Q: What does LDA give for polar o-Hf$_{0.75}$Zr$_{0.25}$O$_2$ with 12.5% of the cations replaced by Gd and 3.12% of the O sites left vacant as compensation (zero stress, single Hf$_{21}$Zr$_7$Gd$_4$O$_{62}$ SQS, single domain, axis 1 ∥ long axis, axis 3 ∥ P (fluorite reference)) (remark: not checked against measurements)?
A: The d33 is -2.0 pm/V, the d31 is 2.4 pm/V, the d32 is -2.9 pm/V, the d15 is 4.0 pm/V, the d24 is 11.2 pm/V and the d33,f (clamped film, along c) is -2.26 pm/V.

Q: What does LDA give for polar orthorhombic (Pca21) Hf0.25Zr0.75O2 with Ti on 3.12% of the cation sites (stress-free, one quasi-random Zr24Hf7TiO64 cell, single domain, axis 1 the long one and 3 along the polarization as counted from fluorite) (remark: not checked against measurements)?
A: The d33 is -3.2 pm/V, the d31 is -1.5 pm/V, the d32 is -2.7 pm/V, the d15 is -2.6 pm/V, the d24 is 9.0 pm/V and the d33,f (clamped film, along c) is -4.65 pm/V.

Q: What does HSE06 give for wurtzite GaN co-doped with Sr (25% of cation sites) and Si (25% of cation sites) (zero stress, single Ga$_{24}$Sr$_{12}$Si$_{12}$N$_{48}$ SQS, monodomain state) (remark: the same calculation in r2SCAN+rVV10 missed its lab check; functionals disagree widely)?
A: The d33 is 0.7 pm/V and the d33,f (clamped film, along c) is -0.43 pm/V.

Task: estimate the LDA result for polar o-Hf$_{0.5}$Zr$_{0.5}$O$_2$ with 6.25% of the cations replaced by K and 4.69% of the O sites left vacant as compensation (zero stress, single Hf$_{15}$Zr$_{15}$K$_2$O$_{61}$ SQS, single domain, axis 1 ∥ long axis, axis 3 ∥ P (fluorite reference)) (remark: not checked against measurements; a more distorted form of the stress-free polar phase is lower).
Answer: d33 -3.0 pm/V, d31 0.1 pm/V, d32 -4.2 pm/V, d15 -1.4 pm/V, d24 6.2 pm/V and d33,f (clamped film, along c) -4.37 pm/V

Q: What does r2SCAN give for polar orthorhombic (Pca21) Hf$_{0.5}$Zr$_{0.5}$O$_2$ with Ba on 6.25% of the cation sites and Nb on 12.5% of the cation sites (zero stress, single Hf$_{13}$Zr$_{13}$Nb$_4$Ba$_2$O$_{64}$ SQS, single domain, axis 1 ∥ long axis, axis 3 ∥ P (fluorite reference)) (remark: not checked against measurements)?
A: The d33 is -1.6 pm/V, the d31 is -9.0 pm/V, the d32 is -4.3 pm/V, the d15 is -6.3 pm/V, the d24 is 7.3 pm/V and the d33,f (clamped film, along c) is -5.10 pm/V.

Q: What does r2SCAN give for polar orthorhombic (Pca21) Hf$_{0.5}$Zr$_{0.5}$O$_2$ with Sr on 6.25% of the cation sites and Ta on 12.5% of the cation sites (zero stress, single Hf$_{13}$Zr$_{13}$Ta$_4$Sr$_2$O$_{64}$ SQS, single domain, axis 1 ∥ long axis, axis 3 ∥ P (fluorite reference)) (remark: not checked against measurements)?
A: The d33 is -0.5 pm/V, the d31 is -7.1 pm/V, the d32 is -3.1 pm/V, the d15 is -3.9 pm/V, the d24 is 11.5 pm/V and the d33,f (clamped film, along c) is -3.19 pm/V.

Task: estimate the HSE06 result for wurtzite GaN co-doped with Be (12.5% of cation sites) and Ge (12.5% of cation sites) (zero stress, single Ga$_{36}$Be$_6$Ge$_6$N$_{48}$ SQS, monodomain state) (remark: the same calculation in r2SCAN+rVV10 missed its lab check).
Answer: d33 2.0 pm/V, d31 -1.1 pm/V, d15 -2.3 pm/V and d33,f (clamped film, along c) 1.52 pm/V

Task: estimate the HSE06 result for polar orthorhombic (Pca21) Hf$_{0.5}$Zr$_{0.5}$O$_2$ with Mg on 6.25% of the cation sites and W on 6.25% of the cation sites (zero stress, single Hf$_{14}$Zr$_{14}$Mg$_2$W$_2$O$_{64}$ SQS, single domain, axis 1 ∥ long axis, axis 3 ∥ P (fluorite reference)) (remark: not checked against measurements).
Answer: d33 -2.1 pm/V, d31 -8.5 pm/V, d32 -1.4 pm/V, d15 -6.4 pm/V, d24 6.3 pm/V and d33,f (clamped film, along c) -4.17 pm/V